## amorphous HfO2 with 6.7×10¹⁴ OH/cm², reaction HfCl4 → HfCl3* + Cl* at a full inhibitor layer of benzenethiol (bound by PhSH + OH* → C6H5S* + H2O; 4.2 per nm²), 1.19 nm² cell, gas at 10 Pa
transition-state theory on r2SCAN+rVV10 results
remark: not checked against measurements; one patch of a glass that a learned potential made; the product can fall back, so it assumes a further step that takes 1 s; with estimated vibrations
base-10 logarithm of the per-site net rate in s⁻¹ at 150 °C, assuming no competing reactions: -16.2
base-10 logarithm of the per-site net rate in s⁻¹ at 250 °C, assuming no competing reactions: -15.7
base-10 logarithm of the per-site net rate in s⁻¹ at 350 °C, assuming no competing reactions: -15.3

## monoclinic ZrO2 (P21/c) alloyed with Y and Nb at 6.25% and 6.25% of the metal sites, respectively, clamped to the polar phase's (001) plane at 0% biaxial strain, in its own lowest orientation, one quasi-random Zr28Y2Nb2O64 cell
r2SCAN+rVV10 results
remark: not checked against measurements
min(a_pc, b_pc, c_pc): 5.069 Å
length of the middle pseudocubic axis: 5.276 Å
longest pseudocubic lattice constant: 5.276 Å

## gaseous AlMe2(OPh), name: dimethyl(phenoxo)aluminium
ωB97M-V//ωB97X-D3(BJ) results
C 2p AO contribution to the ionized MO (vertical ionization): 80 %
O 2p AO contribution to the ionized MO (vertical ionization): 18 %
r.m.s. radius of the orbital that loses an electron on vertical ionisation: 2.0 Å

## a-GaZnO (Ga:Zn = 2:1), O atom (bonded to 2 Ga and 1 Zn at 1.81 to 1.96 Å), defect-free, quenched sample 1
r2SCAN with semicore states results
remark: such values missed their lab check; a learned potential made the glass
¹⁷O quadrupole coupling C_Q (eQV_zz/h): 5.21 MHz

## an O vacancy with added N near the interface of amorphous Al2O3 on bixbyite In2O3(001), 1.2 Å into the amorphous Al2O3 from interface 1
r²SCAN results
remark: one site in one model; a lower structure may be missing; not checked against measurements
reaction energy ΔE for passivation with a reservoir of N2 molecules and the Fermi level in the middle of the bixbyite In2O3 band gap (exothermic if ΔE < 0): 3.11 eV
passivation reaction energy (negative if exothermic) from NH3, releasing 3/2 H2 (Fermi level at mid-gap of bixbyite In2O3): 4.10 eV

## Ti(0001)/w-Ga0.67Sc0.33N(0001)/Ti(0001) junction in short circuit, 8 cation planes thick, ordered alloy with zigzag chains of the rarer cation, hcp Ti strained to fit the film, single domain, planes counted from the interface that the polarization points away from
r2SCAN+rVV10 results
remark: not checked against measurements; an electrode reconstructed; an interface reacted
mean QTAIM charge of the cations in cation plane 1: 0.34 e
mean QTAIM charge of the cations in cation plane 2: 1.68 e
mean QTAIM charge of the cations in cation plane 3: 1.69 e
mean QTAIM charge of the cations in cation plane 4: 1.69 e
mean QTAIM charge of the cations in cation plane 5: 1.70 e
mean QTAIM charge of the cations in cation plane 6: 1.70 e

## an extra La atom in amorphous Al2SiO5, charge +3, mean over cells' lowest sites
r²SCAN results
remark: this method missed its lab check; a learned potential made the glass
nearest-neighbour distance from La: 2.37 Å

## the gas-phase reaction PbBr → Pb + Br
PBE0-D3(BJ) results
remark: spin-orbit coupling is treated only roughly
bond dissociation enthalpy at 298 K: 266.1 kJ mol⁻¹
entropy of reaction at 298 K and 1 bar: 78 J/(mol K)

## gas-phase dissociative ionization e⁻ + InMe(CF3) → InMe⁺ + CF3 + 2 e⁻
PBE0-D3(BJ)//ωB97X-D3(BJ) results
remark: not checked against measurements
thermochemical threshold at 0 K: 8.43 eV

## a-Si3N4 with 4.3 NH2/nm² and 4.3 NH/nm², MoO2Cl2 adsorbed on a full inhibitor layer of benzoic acid (bound by PhCOOH + NH2* → C7H5O2* + NH3; 4.3 per nm²), less one molecule per cell,, 1.16 nm² cell
transition-state theory on r2SCAN+rVV10 results
remark: not checked against measurements; one patch of a glass that a learned potential made; the slab has a lower form; with estimated vibrations
Arrhenius parameter E_a of molecular desorption at 400 °C: 0.48 eV
log10(A_des / s⁻¹) for molecular desorption at 400 °C: 16.4
log10 of the molecular desorption rate constant in s⁻¹ at 250 °C: 11.8
log10 of the molecular desorption rate constant in s⁻¹ at 400 °C: 12.8

## aqueous-phase [Ta(C4H4O6)(OH)3(H2O)], octahedral, singlet, ligand bound by 1 alcohol O and 1 carboxyl O, protonated at alcohol O and carboxyl O; ligand, in any protonation state: L-tartrate
B3LYP-D4/C-PCM with 12 explicit outer waters results
mean bond length from Ta to the ligand's alcohol O: 1.966 Å
average Ta–O(carboxyl) bond length: 2.170 Å
mean tantalum–oxygen distance for coordinated OH⁻: 1.917 Å
average Ta–OH₂ bond length: 2.280 Å
number of solute–outer water hydrogen bonds with the solute as donor: 5
number of H-bonds accepted from outer-shell waters: 7

## gaseous SnH(CF3), name: hydrido(trifluoromethyl)tin
ωB97M-V//ωB97X-D3(BJ) results
E(cation, optimized) − E(cation, neutral geometry): -0.49 eV
anion relaxation energy (E_relaxed − E_neutral geometry): -0.08 eV

## tetragonal SrTiO3 (I4/mcm, #140), Al_Ti, charge +1, spin 1, about C1 symmetry, nucleus: O with 2 Ti at 1.96 Å and 2 Sr at 2.62 to 2.71 Å, 2.71 Å from the atom with the most spin, mean of 2 alike
DD-PBE0 on HSE06 geometries results
remark: some of the distortion may be the host's own
isotropic hyperfine parameter a for ¹⁷O: -4.16 MHz
electron–nuclear dipolar coupling constant T for ¹⁷O (A∥ = A_iso + 2T): -5.65 MHz
nuclear quadrupole coupling constant of ¹⁷O: -1.49 MHz
Voronoi atomic spin population ρ: 0.066 electrons

## gas-phase reaction SiCl3(NEtMe) → SiHCl3 + MeN=CHMe
transition-state theory on ωB97M(2)//PBE0-D3(BJ) results
remark: not checked against measurements
common logarithm of the unimolecular rate coefficient in the high-pressure limit (s⁻¹), 200 °C: -19.4
common logarithm of the unimolecular rate coefficient in the high-pressure limit (s⁻¹), 300 °C: -13.7
common logarithm of the unimolecular rate coefficient in the high-pressure limit (s⁻¹), 400 °C: -9.7

## decomposition of surface-bound HCOOH to surface-bound COOH and H on Mo(110) with 5.3 coadsorbed Br atoms per nm², 1.12 nm² cell
RPBE//rev-vdW-DF2 results
remark: not checked against measurements; the layer rearranges into a higher form than its reference, and a lower one may exist
reaction energy at infinite separation of the adsorbed species: -0.62 eV

## single Ir adatom on the fcc Ir (331) surface, ideal cut
RPBE + transition-state theory with r2SCAN vibrations results
remark: the same calculation in r2SCAN missed its lab check
log₁₀(D_⊥ / cm² s⁻¹) of the defect at 300 °C, perpendicular to [-110]: -14.1
log10 of the thickness–diffusivity product δD_s for surface diffusion perpendicular to [-110] in cm³ s⁻¹ at 100 °C: -37.8
log10 of the thickness–diffusivity product δD_s for surface diffusion perpendicular to [-110] in cm³ s⁻¹ at 300 °C: -27.7
log10 of the thickness–diffusivity product δD_s for surface diffusion perpendicular to [-110] in cm³ s⁻¹ at 400 °C: -24.9

## isolated He⁰–Tl⁰ atom pair, lowest electronic state found, the interaction energy over the bare nuclei's repulsion
scalar-relativistic r2SCAN results
remark: not checked against measurements; lacks spin-orbit coupling, which matters here
V(r)/[Z₁Z₂e²/(4πε₀r)] at a separation of 0.6 Å: 0.0421
V(r)/[Z₁Z₂e²/(4πε₀r)] at a separation of 0.7 Å: 0.0300
V(r)/[Z₁Z₂e²/(4πε₀r)] at a separation of 0.8 Å: 0.0218
V(r)/[Z₁Z₂e²/(4πε₀r)] at a separation of 0.9 Å: 0.0160
V(r)/[Z₁Z₂e²/(4πε₀r)] at a separation of 1 Å: 0.0117
V(r)/[Z₁Z₂e²/(4πε₀r)] at a separation of 1.1 Å: 0.00857

## am-InGaZnO4, O atom (bonded to 2 In and 1 Zn at 1.99 to 2.08 Å), defect-free, quenched sample 5
HSE06 on r2SCAN geometries results
remark: such values missed their lab check; a learned potential made the glass
¹⁷O quadrupole coupling C_Q (eQV_zz/h): 3.45 MHz

## the aqueous cleavage of the Si-N bond of Si(NH2)3-NH2 (a cluster model of silicon nitride) by water (helped by H3PO4), 3 further explicit waters, etchant at 1 mol/L, associative path
ωB97M-V/SMD//B3LYP-D4 results
remark: this method missed its lab check; ωB97M-V's Si-N barriers are far below those from measured etch rates
gas-phase electronic energy component of the Gibbs free energy of activation at 25 °C: 157.2 kJ mol⁻¹
implicit-solvent correction to the activation free energy at 25 °C: -130.3 kJ mol⁻¹
contribution of the zero-point energy change to the free energy of activation at 25 °C: 3.6 kJ mol⁻¹
thermal enthalpy contribution to the Gibbs free energy of activation at 25 °C: -4.1 kJ mol⁻¹
entropic component of the activation free energy (−TΔS, 25 °C): 12.1 kJ mol⁻¹

## the gas-phase dissociation Ga(PH3)⁺ → Ga⁺ + PH3
ωB97M-V//ωB97X-D3(BJ) results
remark: not checked against measurements
D(0 K): 0.76 eV

## N on O's site in amorphous In-Ga oxide (In:Ga = 1:2), at an O site originally bonded to Ga at 1.78 Å, In at 2.05 Å, In at 2.12 Å
DD-PBE0 results
remark: a learned potential made the glass; not checked against measurements, and a related check on crystals missed; a single hole may be bound too weakly; one site in one model; includes a lasting rearrangement of the glass
correlation energy U: 1.82 eV

## Mo3Al (Pm-3n), free-standing 0.43 nm thick (100) film, 3 atomic layers, both faces Al/Mo-terminated, 300 K, current along the less conductive in-plane <100> axis
PBEsol + non-self-consistent spin-orbit coupling on rescaled r2SCAN geometries results
remark: not checked against measurements; functionals differ widely on its moments
width-normalized ballistic conductance at ΔE_F = -0.2 eV: 5.68 G₀/nm
width-normalized ballistic conductance at ΔE_F = -0.1 eV: 4.58 G₀/nm
width-normalized ballistic conductance at ΔE_F = +0.1 eV: 4.91 G₀/nm
width-normalized ballistic conductance at ΔE_F = +0.2 eV: 4.01 G₀/nm

## the aqueous cleavage of the Si-O bond of SiF3-OSi(OH)3 (a cluster model of SiO2) by HF, 3 further explicit waters, etchant at 1 mol/L, associative path
LC-ωPBE-D3(BJ)/SMD//B3LYP-D4 results
remark: this method missed its lab check
Gibbs free energy of activation ΔG‡ at 25 °C for the greatest climb from the reactants or any previously reached minimum: 31.3 kJ mol⁻¹
log10 of the Eyring rate constant per bond (s⁻¹) at 25 °C and 1 M etchant: 7.3

## body-centred cubic Mo(110) / melt-quenched Mo2O5 / body-centred cubic Mo(110) structure with a Mo2O5 thickness near 7 Å, the lowest in energy of 3 small samples, listed from the bottom up, close-packed rows parallel
PBEsol + Landauer transport results
remark: the same calculation in r2SCAN missed its lab check on sharp joins of pure metals; a learned potential made the glass; the film has reacted with the leads; its magnetic state is unsure
RA: 5.17 fΩ m²
mean reflection coefficient for electrons: 86.1 %
Landauer G/A: 0.1666 ×10¹⁵ S/m²